According to rev-vdW-DF2//r²SCAN+rVV10, methoxo(methyl)bis(methylcyclopentadienyl)hafnium adsorbed on a full inhibitor layer of 3-hexyne (bound by hexyne → C6H9* + ½ H2; 2.7 per nm²), less one molecule per cell, on bare Cu(111) slab (cell footprint 1.48 nm²) (remark: not checked against measurements) has a molecular adsorption energy, E(surface + molecule) − E(surface) − E(molecule) of -0.84 eV.
At the harmonic transition-state theory on rev-vdW-DF2 level, breakdown of CH3CH2C(O)CCHCCHCH already adsorbed on molybdenum (110) into CH3CH2C(O)CCHC* and C2H2* (remark: this method missed its lab check on barriers; the barrier may be too low, as DFT didn't follow the whole path) shows a base-10 logarithm of the forward reaction rate constant in s⁻¹ at 200 °C of 7.1, a base-10 logarithm of the forward reaction rate constant in s⁻¹ at 300 °C of 8.2, a base-10 logarithm of the forward reaction rate constant in s⁻¹ at 400 °C of 8.9 and a common logarithm of the rate constant of the back reaction in s⁻¹ per site, at 300 °C and unit coverages of 2.6.
At the RPBE on r²SCAN geometries level, vacancy-mediated migration of Co in Ru in P63/mmc (replacing ruthenium, with a ruthenium-site vacancy as its partner) shows a m_Co at the TS of 0.9 μB.
According to LC-ωPBE-D3(BJ)/SMD//B3LYP-D4 with no outer waters, [SiO2(OH)2]²⁻(aq) + H4SiO4(aq) ⇌ [SiO(H2SiO4)(OH)2]²⁻(aq) + H2O (ligand, in any protonation state: silicate) (remark: not checked against measurements, and ωB97M-V/SMD's mean absolute error on binding constants is 8.1 log units) has a common logarithm of the reaction equilibrium constant at 25 °C of 10.5.